* Mg diffusion along the coincidence interface of Rh(111) with Ti-terminated TiN(111), matched at 16:13 surface cells, rotated by 13.9°, TiN strained by -0.4% and -0.4%: RPBE (remark: the same calculation in r2SCAN missed its lab check; an idealized interface; metastable, as the host can rebuild around the defect) energy of substitutional Mg paired with an Rh-site vacancy, relative to the lowest-energy Mg state there 1.30 eV